crystal  case  method  remark  migration energy of the Zn–vacancy pair on Cu sites along [-101] [eV]  migration energy of the Zn–vacancy pair on Cu sites along [1-21] [eV]
Zn transport along the coincidence interface of Cu(111) with β-Si3N4(0001)  commensurate 9:1 interface supercell, rotated 0°, Si3N4 strained -0.3%/-0.3%  RPBE  the same calculation in r2SCAN missed its lab check; an idealized interface  0.84  0.84